| Compound | Space group | System | Theory | Remark | Highest phonon wavenumber at q = 0 (without LO–TO splitting) [cm-1] |
|---|---|---|---|---|---|
| CsCoO2 | P4/nmm | - | HISS | not the ground state; without LO-TO splitting | 837 |
| tetragonal AgMn₂GaTe₄ | I-42m | - | r2SCAN | without LO-TO splitting | 199 |
| Pt4Sn | I4/m | - | HSE06 | without LO-TO splitting | 158 |
| cubic PdCd | Pm-3m | constrained to the PdIn lattice | HSEsol | without LO-TO splitting | 161 |
| orthorhombic In₂GaAlAs₄ | Amm2 | - | PBEsol | without LO-TO splitting | 336 |
| monoclinic NbTa₂VC₂ | Pm | - | PBEsol | without LO-TO splitting | 711 |
| orthorhombic WTiSi₂ | Imm2 | - | SevenNet-l3i5 (machine-learned potential) | without LO-TO splitting | 395 |
| orthorhombic MgCdHgSe₃ | Imm2 | - | PBEsol | without LO-TO splitting | 282 |
| trigonal ordered ZrS₁.₅Te₀.₅ | P3m1 | +1% equibiaxial strain in (0001) | rVV10 | without LO-TO splitting | 307 |
| LiZn2GaO4 | I-42m | - | PBEsol | without LO-TO splitting | 629 |
| YZnGa | P63mc | at 4 GPa | HSE12 | without LO-TO splitting | 231 |
| orthorhombic HfMoCN | Pmn2₁ | - | PET-MAD-S 1.6 (machine-learned potential) | without LO-TO splitting | 670 |